DFT results

With r²SCAN+rVV10, we obtain for Sb_6 on clean RuO2(110) (lowest form found, unreacted with the surface) (remark: this method missed its lab check; a larger cell may hold a lower, longer shape; the slab's magnetism may be an artefact) an Eb/n relative to isolated adatoms (positive = attractive) of 0.45 eV, an energy required to detach a single atom from the cluster onto the bare surface as an isolated adatom of 0.68 eV, a per-atom atomization energy of the supported cluster, to free atoms and the bare surface of 3.34 eV, a splitting energy into 4-atom + 2-atom adsorbed clusters of 0.44 eV and a splitting energy into 3-atom + 3-atom adsorbed clusters of 0.44 eV.